LiUN2 (I41/amd), (001) facet, 11.0 Å film by r2SCAN meta-GGA → VBM depth below vacuum 2.04 eV
As2O3 (C2), sheet, 2 layers by BEEF-vdW → VBM depth below vacuum 6.18 eV
calcium zirconium oxide (CaZrO3), (010)-cut slab, about 10 Å thick (on the ordered crystal's own axes), with Mg for the outermost Ca by HISS → VBM depth below vacuum 6.69 eV
HgSbTeI (Cm), (010) facet, 10.6 Å film by rVV10 → VBM depth below vacuum 4.95 eV
KTlS (P21/m), (100) facet, 16.7 Å film by DFT-LDA → VBM depth below vacuum 3.64 eV
Hg2SeTe (Pmn21), (110) surface, 12.0 Å film by r2SCAN meta-GGA (remark: doubtful: the cells may differ in a second way, such as a distortion that only some of them made, so their differences needn't come from the stated change) → VBM depth below vacuum 5.59 eV
K4MgCdSn2 (P-6m2), (11-20) facet, 7.8 Å film by r2SCAN+rVV10 → VBM depth below vacuum 2.65 eV
MgZn2S2Te (Imm2), (100) facet, 8.0 Å film by HSE06 hybrid DFT → VBM depth below vacuum 5.76 eV